DFT results

trigonal Li3Ag14HBr18 (space group P31m)
functional: r²SCAN+D4
enthalpy of formation: -0.6 eV atom⁻¹

cubic tungsten trisulfide (space group Im-3)
functional: r²SCAN
enthalpy of formation: -0.4 eV atom⁻¹